Computed values

Ga7NP3As3 [Cm, No. 8] by GGA-PBEsol -> calculated gap between the highest occupied and lowest unoccupied levels 0.000 eV
Zn2Cd3Mg3O8 [Amm2, No. 38], neutral antisite Zn on the Mg sublattice (ZnMg) (site 3 of 3), 32-atom supercell, elemental reference states by WC (remark: doubtful: it includes the strain energy of another functional's geometry) -> E_f 2.68 eV
AlB2-type TaB2 [P6/mmm], (11-20) surface, 9.3 Å film by WC -> DOS within ~0.2 eV of E_F 0.304 states/eV per atom
TaHfGe (001) [P4/nmm, No. 129], t_film = 22.2 Å by GGA-PBEsol -> surface energy per unit area 2.30 J m⁻²
Pb5Se2Te3 [I4/mmm, No. 139] by GGA-PBEsol -> heat of formation -0.42 eV atom⁻¹
CaZrSiGeO7 [P1] by HSE06+BSE -> binding energy of the first direct exciton 0.993 eV, excitation energy of the lowest-lying bright excitonic state 5.443 eV, refractive index at λ = 589 nm from the Bethe–Salpeter equation 1.895
BiCa4Sb3Se8F4 [I4mm, No. 107] by SevenNet-l3i5+D3(BJ) (machine-learned potential) -> bulk modulus K 58 GPa
MgPtPd4 [Cmmm] by mBEEF -> DOS within ~0.2 eV of E_F 0.938 states/eV per atom
Ru7Hf4Ge6 [Im-3m, No. 229], Nb at the Hf position (NbHf), substitution level 1/8 by GGA-PBEsol -> DOS within ~0.4 eV of E_F 0.565 states/eV per atom
Pd6LaTe2 (100) [I4mm, No. 107], t_film = 6.2 Å by r²SCAN -> DOS within ~0.2 eV of E_F 0.537 states/eV per atom
MgGa2HfO6 [R3], neutral O vacancy (site 2 of 2), 40-atom cell, from the pure elements by r²SCAN -> E_f 5.34 eV
Rh5NbZr6 (001) [Immm, No. 71], t_film = 6.9 Å by r²SCAN -> average nearest-neighbor distance 2.779 Å, height difference between the highest and lowest nuclei in the film 4.682 Å, shortest interatomic distance d_min 2.679 Å
TiHfTe4 [P2/m, No. 10], 2D slab, 1-layer by HSE06+D3(BJ) -> calculated energy band gap 0.00 eV
GaAlBaO4 [P63, No. 173] by GGA-PBEsol (remark: doubtful) -> harmonic average of the effective mass of holes over crystal directions 2.316 m_e
Zn2CuPt9 [P4/mmm, No. 123] by r2SCAN+SOC -> DOS within ~0.4 eV of E_F 0.741 states/eV per atom
RuLa2Ca (100) [C2/m, No. 12], t_film = 12.6 Å by r2SCAN+SOC (remark: doubtful: it includes the strain energy of another functional's geometry) -> surface energy per unit area 0.44 J m⁻²
SnCaLi (11-20) [P-6m2, No. 187], t_film = 7.3 Å by GGA-PBEsol -> work function Φ 3.55 eV
SrGeN2 (110) [I-42d, No. 122], t_film = 4.0 Å by GGA-PBEsol -> surface energy per unit area 1.16 J m⁻²
Ir5Mn [P2/m, No. 10] by vdW-DF-C09 -> calculated energy band gap 0.00 eV
Al11PdLa [P-1, No. 2], neutral vacant Al site (VAl) (next to 10 Al), 26-atom supercell, elemental reference states by GGA-PBEsol -> E_f 0.34 eV
Cu2Pd5Hf [C2/m, No. 12], neutral vacant Cu site (VCu), 32-atom supercell, elemental reference states by r²SCAN -> E_f 1.01 eV
Ir5FeSc2B2 [P4/mbm, No. 127] by r²SCAN -> DOS within ~0.4 eV of E_F 0.269 states/eV per atom, degree of spin polarisation around E_F 11.87 %, max. atomic spin moment m_s 3.416 Bohr magnetons
NdAl3B4O12 [R32], neutral B vacancy (site 1 of 2), 40-atom cell by GGA-PBEsol (remark: doubtful) -> total magnetization of the cell 8.209 Bohr magnetons, max. atomic spin moment m_s 2.742 Bohr magnetons
TaCs2Br6 [Fm-3m, No. 225] by r2SCAN+SOC -> DOS within ~0.4 eV of E_F 0.655 states/eV per atom